| Crystal | Space group | System | Theory | Density of states within about 0.4 eV of the Fermi level [states/eV per atom] |
|---|---|---|---|---|
| SnGe | P3m1 | As substituting for Ge (site 2 of 3), 1 in 12 | DFT-LDA | 0.169 |
| LaIrNiAs2 | Cmme | Al substituting for Ni, 1 in 6 | GGA-PBE | 0.453 |